Li5Ge [R32] by r2SCAN meta-GGA => ΔH$_{f}$ -0.22 eV/atom
TiMo$_{4}$Ru [C2/m, no. 12] by r2SCAN-L => electronic DOS in a window of about ±0.2 eV centered on the Fermi energy 0.792 states/eV per atom
SnC$_{2}$N$_{2}$Se$_{2}$ [P$\bar{1}$, no. 2], P = 3 GPa by MS1 => calculated min. direct gap 2.261 eV
Ni$_{6}$Al$_{5}$Si [Cmmm, no. 65] by DFT (PBEsol) => electronic DOS in a window of about ±0.4 eV centered on the Fermi energy 0.389 states/eV per atom
Si$_{5}$Se$_{6}$ [C2/m, no. 12] by r2SCAN meta-GGA => cell parameter a 6.511 Å, b lattice parameter 11.37 Å, lattice constant c 6.564 Å, mass per unit volume 4.438 g/cm3, nearest-neighbor distance averaged over all atoms 2.515 Å, β (conventional cell) 108.9 deg
LaAg2AlPb [I4mm], I4mm order with 50% unlike pairs by r2SCAN meta-GGA => atomic volume 23.8 A^3/atom
Zn$_{2}$PbS$_{3}$ [P$\bar{3}$m1, no. 164] by MACE-MPA-0 (machine-learned potential) => atomic volume 19.7 A^3/atom
Rb$_{2}$MnBr$_{4}$ [Fmmm, no. 69] by DFT (PBEsol) (remark: doubtful) => average electron effective mass 4.70 m0
Sc5Co4In [P4/mmm] by vdW-DF-cx => max. atomic spin moment m$_{s}$ 0.523 μ_B
In$_{4}$BNAs$_{4}$ [R3m, no. 160], constrained to the In$_{4}$BNP$_{4}$ lattice by r2SCAN meta-GGA => calculated energy gap 0.00 eV
Li2CdSiS2Se2 [Pm] by r2SCAN meta-GGA => atomic volume 22.1 A^3/atom
Si$_{24}$H$_{56}$BiI$_{9}$N$_{4}$ [P$\bar{1}$, no. 2] by DFT (PBEsol) => calculated min. direct gap 2.173 eV